Calculations on C11H14N2O2 (C2/c) with r²SCAN+rVV10 yield a C 2p orbital occupancy per atom of 2.7, a band center ε_2p − E_VBM of occupied C states of -4.74 eV, a H 1s orbital occupancy per atom of 0.7, a band center ε_1s − E_VBM of occupied H states of -4.83 eV, an O 2p orbital occupancy per atom of 4.6 and a band center ε_2p − E_VBM of occupied O states of -3.37 eV.